{"formula": "KRhGeS4", "sg": "Imma", "xc": "HSE06", "lowest photon energy hν with α ≥ 10 μm⁻¹ [eV]": 2.148, "reflectivity R(λ = 589 nm) [%]": 32.58, "589 nm refractive index": 3.604, "extinction coefficient at 589 nm": 0.430, "193 nm refractive index": 1.802, "extinction coefficient at 193 nm": 1.618}
{"formula": "triclinic CaGe2O5", "xc": "PBEsol", "lowest photon energy hν with α ≥ 10 μm⁻¹ [eV]": 4.359, "reflectivity R(λ = 589 nm) [%]": 11.89, "589 nm refractive index": 2.052, "extinction coefficient at 589 nm": 0.000, "193 nm refractive index": 2.332, "extinction coefficient at 193 nm": 0.595}
{"formula": "MgC2", "sg": "P42/mnm", "case": "+1.6% (001) biaxial strain, out-of-plane dimension fixed", "xc": "DD-RSH-CAM", "lowest photon energy hν with α ≥ 10 μm⁻¹ [eV]": 6.509, "reflectivity R(λ = 589 nm) [%]": 10.36, "589 nm refractive index": 1.949, "extinction coefficient at 589 nm": 0.000, "193 nm refractive index": 2.735, "extinction coefficient at 193 nm": 0.143}
{"formula": "H4MnO2F2", "sg": "C2/m", "xc": "r2SCAN+rVV10", "lowest photon energy hν with α ≥ 10 μm⁻¹ [eV]": 7.020, "reflectivity R(λ = 589 nm) [%]": 4.264, "589 nm refractive index": 1.520, "extinction coefficient at 589 nm": 0.000, "193 nm refractive index": 1.698, "extinction coefficient at 193 nm": 0.080}
{"formula": "BaNiCl6", "sg": "R-3m", "case": "at a pressure of 4 GPa", "xc": "M06-SX", "lowest photon energy hν with α ≥ 10 μm⁻¹ [eV]": 1.974, "reflectivity R(λ = 589 nm) [%]": 35.73, "589 nm refractive index": 3.686, "extinction coefficient at 589 nm": 0.991, "193 nm refractive index": 1.290, "extinction coefficient at 193 nm": 0.309}
{"formula": "Ag4Hf2Se5S", "sg": "Pm", "xc": "HSE06", "lowest photon energy hν with α ≥ 10 μm⁻¹ [eV]": 2.370, "reflectivity R(λ = 589 nm) [%]": 30.83, "589 nm refractive index": 3.483, "extinction coefficient at 589 nm": 0.207, "193 nm refractive index": 1.941, "extinction coefficient at 193 nm": 1.651}
{"formula": "Ta2O5", "sg": "Pnma", "case": "on the lattice of V2O5", "expt.": "unstrained Ta2O5 (phase not stated): refractive index 2.24 (single crystal, at 514.5 nm)", "xc": "PBEsol", "lowest photon energy hν with α ≥ 10 μm⁻¹ [eV]": 4.094, "reflectivity R(λ = 589 nm) [%]": 14.44, "589 nm refractive index": 2.226, "extinction coefficient at 589 nm": 0.000, "193 nm refractive index": 2.148, "extinction coefficient at 193 nm": 0.904}
{"formula": "Sc2MnTeO8", "sg": "Cmmm", "case": "ferromagnetic (001) planes stacked antiferromagnetically", "xc": "PBEsol", "lowest photon energy hν with α ≥ 10 μm⁻¹ [eV]": 2.468, "reflectivity R(λ = 589 nm) [%]": 23.58, "589 nm refractive index": 2.867, "extinction coefficient at 589 nm": 0.231, "193 nm refractive index": 1.636, "extinction coefficient at 193 nm": 1.379}